Q: What does r2SCAN+rVV10 give for Hf(NO3)4 adsorbed on a full inhibitor layer of butanethiol (bound by BuSH → C4H9S* + ½ H2; 5.7 per nm²) on bare Ru(0001) (1.57 nm² cell) (remark: not checked against measurements; the adsorbed precursor is ionized, so this holds only at about one per cell)?
A: The non-dissociative adsorption energy (negative if bound) is -0.78 eV.

Q: What does scalar-relativistic LDA give for an isolated neutral Ag–Os atom pair (spin-polarized (unrestricted), lowest state found) (remark: unlike r2SCAN's)?
A: The excess of α over β electrons at an interatomic distance of 0.45 Å is 1 and the excess of α over β electrons at an interatomic distance of 0.7 Å is 1.

Q: What does r2SCAN+rVV10 on r2SCAN geometries give for an additional strontium atom in the amorphous Si<sub>3</sub>N<sub>4</sub> matrix (q = 0, cell-to-cell mean) (remark: not checked against measurements; a learned potential made the glass; the guest binds to a flaw of the glass in some cells; a lower path may be missing)?
A: The activation barrier for moving 10 Å from the ground-state site is 6.60 eV.

Q: What does r2SCAN meta-GGA give for a Zn atom (bonded to 5 O; to 4 O without the defect; 2.16 Å from the defect) at interstitial H (charge -1; as a hydroxyl; nearest metals Zn at 2.2 Å, Ga at 2.4 Å, Ga at 2.6 Å, In at 2.7 Å and Ga at 3.1 Å) in amorphous InGaZnO4 (remark: not checked against measurements; a learned potential made the glass; the structure isn't a minimum in HSE06; metals trap two of the electrons, and in HSE06 such forms are almost never as stable as charge +1; includes a lasting rearrangement of the glass; without the cell's charged background, about 0.2 eV higher per unit of positive charge; with the core hole its sign may differ)?
A: The Zn 1s binding energy shift in the initial-state approximation, relative to the Zn mean in the pristine film is 0.23 eV and the initial-state Zn 1s core-level shift (CLS) from the same atom's binding energy in the pristine structure is -0.13 eV.

Q: What does transition-state theory on optB88-vdW//r2SCAN+rVV10 give for the reaction [C2H5S]* + HfCp(NMe2)3 → NMe2* + [C2H5S]Hf(C5H5)(NMe2)2 (HfCp(NMe2)3 = (cyclopentadienyl)tris(dimethylamido)hafnium) at a full inhibitor layer of ethanethiol (bound by EtSH → C2H5S* + ½ H2; 6.1 per nm²) on bare W(110) surface (cell footprint 1.48 nm², gas pressure set to 10 Pa) (remark: not checked against measurements; from a constrained structure, not a true saddle; with estimated vibrations)?
A: The log10 of the forward rate constant from the adsorbed state (s⁻¹) at 250 °C is -53.3.

Q: What does ωB97M-V//ωB97X-D3(BJ) give for BF(NH<sub>2</sub>)<sub>2</sub> → B(NH<sub>2</sub>)<sub>2</sub> + F (gas phase) (remark: not checked against measurements)?
A: The bond dissociation energy at 0 K is 7.27 eV.

Task: estimate the harmonic transition-state theory on RPBE//rev-vdW-DF2 result for CH<sub>2</sub>N* dissociation into CH<sub>2</sub>* and N* on the N-terminated ε-TaN(10-11) surface.
Answer: log10 k<sub>f</sub>(200 °C) in s⁻¹ -1.7, log10 k<sub>f</sub>(300 °C) in s⁻¹ 0.9, log10 k<sub>f</sub>(400 °C) in s⁻¹ 2.8 and log10 of the site-normalized backward rate constant in s⁻¹ at unit coverages, 300 °C -5.8

Task: estimate the HISS result for a pair made of an O vacancy and substitutional F on the O site (V<sub>O</sub>–F<sub>O</sub>) in monoclinic HfO<sub>2</sub> (P2<sub>1</sub>/c) (on O bonded to 4 Hf at 2.20 Å on average and O bonded to 3 Hf at 2.08 Å on average, magnetization 1 μB per cell at charge +2 and 0 μB per cell at charge +1, not the lowest-energy form at charge +2) (remark: the pair isn't bound at some charges; this method missed its lab check).
Answer: charge-state transition level (+/2+) referenced to the VBM 4.04 eV and charge-state transition level (+/2+) under the CBM 2.53 eV